Simulation summary

Ge2W (space group No. 139) was studied in r²SCAN, where its enthalpy of formation equals 0.1 eV/atom.
HgLiCsF6 (space group No. 163) was studied in PBEsol, where its enthalpy of formation equals -1.8 eV/atom.